First-principles data

Within r2SCAN, the V_Ti–P complex in orthorhombic titanium disilicide (space group Fddd) (remark: not checked against measurements; a lower, broken-up form of the interstitial isn't counted) is found to have a common logarithm of the vacancy content per matrix atom that puts half of the P in P–vacancy complexes at 100 °C of -29.1, a common logarithm of the vacancy content per matrix atom that puts half of the P in P–vacancy complexes at 400 °C of -16.2 and a common logarithm of the vacancy content per matrix atom that puts half of the P in P–vacancy complexes at 800 °C of -10.2.